DFT results

We ran DFT-r2SCAN on Hf1 O7 Sr3 Ti1 [I4mm, no. 107] ((110)-plane biaxial strain: +1%) and found that its perpendicular strain ε⊥ along the (110) normal is -0.669 %. When tetragonal Ruddlesden-Popper Sr3Hf2O7 [I4/mmm] (+1.6% biaxial strain in the (001) plane, other dimensions held) is calculated with DFT-PBE, the me* is 0.53 m_e. When Au1 Co1 In2 [Cmmm, no. 65] ((100)-plane biaxial strain: +2%) is calculated with DFT-PBE, the average volume per atom is 21.1 Å^3/atom. When ordered Mg0.5Zn0.5O [R-3m, no. 166] is calculated with DFT (LDA), the crystal density is 5.519 g/cm3, the ⟨dNN⟩ is 2.085 Å, the a is 2.967 Å, the c-axis length is 14.41 Å and the minimum Zn–neighbor distance d_min is 2.107 Å. When O8 Si3 Ti1 [C2/m, no. 12] is calculated with DFT-PBE, the a is 8.632 Å, the lattice parameter b is 5.560 Å, the c-axis length is 4.341 Å, the crystal density is 4.147 g/cm3, the ⟨dNN⟩ is 1.799 Å and the cell angle beta (conventional cell) is 90.84 °. When Ba1 Pd2 Sb2 [P4/mmm, no. 123] is calculated with DFT-PBEsol, the frequency of the lowest Γ-point optical mode (negative values denote imaginary frequencies) is 49.44 cm-1. We ran DFT-PBE on a 2D sheet of Bi1 Sb1 Te3 (under an in-plane biaxial strain of +1.5%) and found that its strain-induced change in total energy is 2.882 meV/atom and its mean normal membrane stress (tension positive) is 0.998 N/m. We ran DFT-PBEsol on MgCd2ZnO4 [P3m1] (-4.5% biaxial strain in the (0001) plane, other dimensions held) and found that its theoretical energy band gap is 0.00 eV. We ran HSE06@PBE on KAu3S2 [C2/m] (-2.25% biaxial strain in the (001) plane, other dimensions held) and found that its theoretical direct gap Eg,dir is 2.020 eV. When Co1 Ir2 Ni5 Si8 [Pm, no. 6] (-1% [010] uniaxial strain) is calculated with DFT-PBE, the mean density of states in a window of roughly ±0.4 eV centred on EF is 0.327 states/eV per atom, the strain-induced change in total energy is 0.155 meV/atom and the uniaxial stress σ (positive in tension) is -0.646 GPa. We ran DFT-PBEsol on Th2Cu [I4/mcm] and found that its mean density of states in a window of roughly ±0.2 eV centred on EF is 1.113 states/eV per atom, its Voigt–Reuss–Hill shear modulus is 33.67 GPa, its polycrystalline Young's modulus (Hill) is 88.90 GPa, its single-crystal elastic constant C11 is 132.2 GPa, its single-crystal elastic constant C12 is 66.96 GPa and its single-crystal elastic constant C13 is 57.57 GPa. We ran DFT-r2SCAN on ordered Hg0.25Zn0.75S [Pm, no. 6] ((010)-plane biaxial strain: +1%) and found that its frequency of the lowest Γ-point optical mode (negative values denote imaginary frequencies) is 31.75 cm-1. We ran DFT (LDA) on Tl2VCS [P-6m2] (spins alternating (0001) planes) and found that its energy relative to the ferromagnetically initialized configuration is -1.43 meV per V atom. We ran DFT-PBEsol on Co3 Mn1 [P4/mmm, no. 123] ((001)-plane biaxial strain: +2%) and found that its average volume per atom is 11.2 Å^3/atom. We ran HSE06@PBE on ordered Al0.75In0.25N [P6_3mc, no. 186] (+3% (0001) biaxial strain, out-of-plane dimension fixed) and found that its theoretical direct gap Eg,dir is 3.461 eV. We ran DFT-PBE on Mg5 O6 Zn1 [C2/m, no. 12] and found that its a is 9.994 Å, its lattice parameter b is 3.016 Å, its c-axis length is 8.522 Å, its crystal density is 4.043 g/cm3, its ⟨dNN⟩ is 2.119 Å and its cell angle beta (conventional cell) is 115.2 °. When Au1 F4 K1 [I4/mcm, no. 140] is calculated with DFT-PBE (remark: doubtful), the harmonic mean of the directional hole effective masses is 3.647 m_e. We ran MACE-MPA-0 (machine-learned potential) on FeIr2Sn3 [Cmmm] and found that its average volume per atom is 19.3 Å^3/atom. We ran Stillinger-Weber (force field) on Se1 Te2 Zn3 [Imm2, no. 44] and found that its frequency of the lowest Γ-point optical mode (negative values denote imaginary frequencies) is 76.45 cm-1. We ran MACE-MPA-0 (machine-learned potential) on Bi1 Ca2 Nb1 O6 [P4/mmm, no. 123] and found that its frequency of the lowest Γ-point optical mode (negative values denote imaginary frequencies) is -231.9 cm-1. When TiS2 [P-3m1] is calculated with PBE+D3(BJ) (remark: without LO-TO splitting), the top zone-centre optical mode is 383 cm-1. When Cd1 Mg1 O4 Zn2 [Amm2, no. 38] (uniaxial strain ∥ [010]: +1.6%, transverse dimensions constant) is calculated with HSE06@PBE, the theoretical energy band gap is 2.26 eV. We ran PET-OMAD-S (machine-learned potential) on ordered Ge0.5Si0.5O2 [P2_1/c, no. 14] (+0.75% [001] uniaxial strain) and found that its strain-induced change in total energy is 0.479 meV/atom and its uniaxial stress σ (positive in tension) is 2.380 GPa. We ran DFT-PBEsol on KMgSb [P4/nmm] (on the lattice of KMgBi) (remark: without LO-TO splitting) and found that its top zone-centre optical mode is 256 cm-1.